compound & symmetry & case & theory & result \\
\hline
Sc2RhIn & P4/mmm & - & r2SCAN & net spin moment 0.0 μ_B/atom \\
RhPdP & F-43m, No. 216 & (3 3 1) facet & PBEsol & surface energy 1.3 J m⁻² \\
K4CuIn5Se10 & Cc & - & r2SCAN & ΔH$_f$ -1.0 eV/atom \\
NaScIrH$_6$ & F-43m, No. 216 & - & r2SCAN & volumetric mass density 5.53 g/cc; energy above the convex hull of competing phases 44 meV atom⁻¹; energy of cohesion 3.39 eV/atom; DOS at the Fermi level 0.21 per eV per atom \\